Calculations on a Mg atom (in C5H5Mg; bonded to 5 C, and to 2 Ni of the surface) of reacted MgCp2 (split into C5H5Mg (on Ni) and C5H5 (on Ni and Si)) on bare NiSi(010), in the setting Pnma, whose b is the shortest axis (coverage 0.89 per nm²) with r²SCAN+rVV10 (remark: the thin slab distorts; the surface is metastable, as it has a lower form; other products may be lower) yield a shortest bond length Mg-C of 2.33 Å, a longest bond length Mg-C of 2.34 Å, a shortest bond length Mg-Ni (to the surface) of 2.58 Å, a longest bond length Mg-Ni (to the surface) of 2.67 Å and a height above the adsorbate-free surface's top heavy atom of 2.1 Å.
With r²SCAN+rVV10, we obtain for a Mg atom (bonded to 2 C, and to 4 O of the surface) of intact adsorbed MgCp2 on amorphous Al₂O₃ with 7.2 OH groups/nm² (adsorbed at a surface density of 0.90 × 10¹⁴ per cm²) (remark: one small patch, and a learned potential made the glass; the surface is metastable, as it has a lower form; partly dissociated, with a bond stretched by over 18%; a bond of the surface opens) a shortest bond length Mg-C of 2.29 Å, a longest bond length Mg-C of 2.47 Å, a shortest bond length Mg-O (to the surface) of 2.03 Å, a longest bond length Mg-O (to the surface) of 2.27 Å and a height above the adsorbate-free surface's top heavy atom of -0.5 Å.
With r²SCAN+rVV10, we obtain for a Mg atom (bonded to 7 C, and to O of the surface) of intact adsorbed MgCp2 on (101)-oriented α-cristobalite SiO₂ with a single-silanol surface concentration of 4.9 × 10¹⁴ cm⁻² (adsorbed at a surface density of 0.61 × 10¹⁴ per cm²) (remark: partly dissociated, with a bond stretched by over 18%) a shortest bond length Mg-C of 2.31 Å, a longest bond length Mg-C of 2.38 Å, a bond length Mg-O (to the surface) of 2.04 Å and a height above the adsorbate-free surface's top heavy atom of 1.9 Å.
Calculations on a Mg atom (bonded to 6 C, and to 2 O of the surface) of intact adsorbed MgCp2 on amorphous HfO₂ with 6.7 OH groups/nm² (adsorbed at a surface density of 0.84 × 10¹⁴ per cm²) with r²SCAN+rVV10 (remark: one small patch, and a learned potential made the glass; partly dissociated, with a bond stretched by over 18%) yield a shortest bond length Mg-C of 2.38 Å, a longest bond length Mg-C of 2.49 Å, a bond length Mg-O (to the surface) of 2.03 Å and a height above the adsorbate-free surface's top heavy atom of 0.4 Å.